Computed values

amorphous InGaZnO4 of low density (4.75 g/cm³), O atom (bonded to 2 Ga and 1 Zn at 1.83 to 1.94 Å), defect-free, quenched sample 7; r2SCAN meta-GGA (remark: such values missed their lab check; a learned potential made the glass); nuclear quadrupole coupling constant C_Q of ¹⁷O 5.70 MHz; asymmetry ηQ of the quadrupole coupling tensor 0.13